DFT results

Pb2CdWO6 in Cm by r2SCAN+rVV10 -> magnetic moment per atom 0.0 μB/atom
FeAlF5 in C2/c by r2SCAN+U -> magnetic moment per atom 0.0 μB/atom
rocksalt GeTe by r2SCAN+rVV10 -> magnetic moment per atom 0.0 μB/atom
Tb2TmNbO7 in Cm, No. 8 by PBE (remark: 4f moments left out) -> magnetic moment per atom 0.0 μB/atom
KPd3Pb2 in P6/mmm, No. 191 by r2SCAN -> magnetic moment per atom 0.0 μB/atom
La3Pt2 in P4/mbm by PBE -> magnetic moment per atom 0.0 μB/atom
KIr2O6 in Fd-3m, No. 227 by PBE -> magnetic moment per atom 0.1 μB/atom
K3NaW2Tc2O12 in I-4m2 by r2SCAN+rVV10 -> magnetic moment per atom 0.0 μB/atom
CoPd3Be4 in P4/mmm by r2SCAN -> magnetic moment per atom 0.0 μB/atom
MgNi2Cl6 in C2/m, No. 12 by r2SCAN+U (remark: the magnetic order is undecided) -> magnetic moment per atom 0.0 μB/atom
CsNaFeO3 in C2/c, No. 15 by r2SCAN+U -> magnetic moment per atom 0.0 μB/atom
Ti2NbAl in I4/mmm by r2SCAN -> magnetic moment per atom 0.0 μB/atom
rocksalt HoO by r2SCAN (remark: 4f moments left out) -> magnetic moment per atom 0.0 μB/atom
Y3NiPd2Al3 in P-62m, No. 189 by r2SCAN -> magnetic moment per atom 0.0 μB/atom
RbWMo2S3 in Pm by r2SCAN+rVV10 -> magnetic moment per atom 0.0 μB/atom
Tc3Os in P63/mmc by r2SCAN -> magnetic moment per atom 0.0 μB/atom